DFT results

CuInI4 (space group R-3m, rhombohedral), +3% (0001) biaxial strain, out-of-plane dimension fixed | PBE+D3(BJ) | E_strain 10.94 meV/atom | average in-plane stress (tensile positive) 1.652 GPa
ZrSi2O6 (space group C222, orthorhombic), under biaxial strain of -1.5% in the (100) plane | rigid-ion Morse (force field) | E_strain 3.532 meV/atom | average in-plane stress (tensile positive) -2.092 GPa
CuInAsCl (space group I212121, orthorhombic), under biaxial strain of +2% in the (100) plane | PET-OMat-S (machine-learned potential) | E_strain 2.311 meV/atom | average in-plane stress (tensile positive) 0.713 GPa
tetragonal InTe (space group I4/mcm, tetragonal), shear strain of +6.75% between the [001] and [100] directions | SevenNet-0 (machine-learned potential) | E_strain 1.342 meV/atom | shear stress σ_s 0.273 GPa
LaAgZnAs2 (space group P3m1, trigonal), shear strain of +3.6% between the [1-100] and [0001] directions | PBE | E_strain 0.474 meV/atom | shear stress σ_s 0.278 GPa
Ba2HfTiSe6 (space group P-3m1, trigonal), ε_[0001] = +2%, uniaxial | MACE-MPA-0 (machine-learned potential) | E_strain 2.569 meV/atom | axial stress under uniaxial loading (tensile positive) 1.462 GPa
MoRh (space group R-3m), +1% biaxial strain in the (0001) plane | PET-OMAD-S (machine-learned potential) | E_strain 4.282 meV/atom | average in-plane stress (tensile positive) 4.660 GPa
Sc2PbSnO6 (space group R3, rhombohedral), shear strain of +2.25% between the [1-100] and [11-20] directions | MACE-MPA-0 (machine-learned potential) | E_strain 1.237 meV/atom | shear stress σ_s 1.307 GPa
Cs2PtC2 (space group P-3m1, trigonal), under biaxial strain of -1.5% in the (10-10) plane | PBE | E_strain 6.556 meV/atom | average in-plane stress (tensile positive) -2.278 GPa
SnGe2N4 (space group Imma, orthorhombic), under biaxial strain of -0.75% in the (001) plane | PET-MAD-S 1.6 (machine-learned potential) | E_strain 1.476 meV/atom | average in-plane stress (tensile positive) -2.869 GPa
Li2MgZrO4 (space group I-4m2, tetragonal), ε_[001] = +1.6%, uniaxial | PBEsol | E_strain 0.679 meV/atom | axial stress under uniaxial loading (tensile positive) 1.351 GPa
alpha-Si3N4, shear strain of +5.4% between the [0001] and [1-100] directions | SevenNet-0 (machine-learned potential) | E_strain 11.23 meV/atom | shear stress σ_s 6.249 GPa
RbCaBr2I (space group Pmma, orthorhombic), ε_[001] = +2.4%, uniaxial | PBE | E_strain 1.347 meV/atom | axial stress under uniaxial loading (tensile positive) 0.463 GPa
Ti2C (space group Fd-3m), +1.5% biaxial strain in the (001) plane | PET-OMat-S (machine-learned potential) | E_strain 2.503 meV/atom | average in-plane stress (tensile positive) 1.901 GPa
In2Ga3AlAs6 (space group P1, triclinic), +2.4% (001) biaxial strain, out-of-plane dimension fixed | PET-OMAD-S (machine-learned potential) | E_strain 12.10 meV/atom | average in-plane stress (tensile positive) 3.155 GPa
tetragonal PbTiO3, under biaxial strain of -1% in the (110) plane | MACE-MPA-0 (machine-learned potential) | E_strain 1.498 meV/atom | average in-plane stress (tensile positive) -1.674 GPa